LAK on r2SCAN geometries predicts that the F-43m phase of BAs with Be-for-B substitution at 3.12% of the B positions (doping level 1.1×10²¹ cm⁻³) (periodic dopants in the neutral charge state, lattice vectors of the r2SCAN-relaxed undoped host, spin-orbit effects omitted) (remark: not checked against measurements) has a dopant scattering potential for holes (rms matrix element times cell volume, between states 0.66 Å⁻¹ apart and 0.48 eV from the band edge) of 60 eV Å³. LAK on r2SCAN geometries gives Ge:Be (Fd-3m, 3.12 at.% substitutional, N_Be = 1.4×10²¹ cm⁻³) (periodically repeated neutral dopants, lattice constants fixed at the undoped r2SCAN values, no SOC, L-point conduction band edge) (remark: not checked against measurements) a dopant scattering potential for holes (rms matrix element times cell volume, between states 0.78 Å⁻¹ apart and 0.40 eV from the band edge) of 91 eV Å³. HSE06 on r2SCAN geometries gives crystalline Si₃Ge (P-4m2) with 7.5×10²⁰ cm⁻³ of Be impurities at 2.08% Si-site occupancy (ordered alloy host, neutral dopants in a periodic supercell, site with 2 Si and 2 Ge neighbors, lattice fixed at undoped r2SCAN values, C_2v site, without spin-orbit coupling) (remark: not checked against measurements; another form is close in energy, and other methods may prefer it) a dopant scattering potential for holes (rms matrix element times cell volume, between states 0.57 Å⁻¹ apart and 0.32 eV from the band edge) of 120 eV Å³. TASK on r2SCAN geometries gives Al-substituted diamond (Fd-3m, Al/(Al+C) = 3.12%, Al content 5.5×10²¹ cm⁻³) (periodic dopants in the neutral charge state, lattice vectors of the r2SCAN-relaxed undoped host, spin-orbit effects omitted) (remark: not checked against measurements) a dopant scattering potential for holes (rms matrix element times cell volume, between states 1.25 Å⁻¹ apart and 0.82 eV from the band edge) of 120 eV Å³. HSE06 on r2SCAN geometries gives the F-43m phase of SiGe with Be-for-Si substitution at 6.25% of the Si positions (doping level 1.5×10²¹ cm⁻³) (chemically ordered alloy, periodic neutral impurities, r2SCAN lattice of the undoped host, spin-orbit coupling neglected) (remark: not checked against measurements) a dopant scattering potential for holes (rms matrix element times cell volume, between states 0.80 Å⁻¹ apart and 0.36 eV from the band edge) of 120 eV Å³.